PBEsol run on SnPbSe2 (P4/mmm) (remark: doubtful: the cell and its end members may not have kept one structure) finished: energy of mixing from SnSe and PbSe in the Fm-3m structure = 5.425 meV/atom